Compound  Space group  Method  Density of states within about 0.4 eV of the Fermi level [states/eV per atom]
Y2Cr2In  Cmmm  OFR2  1.036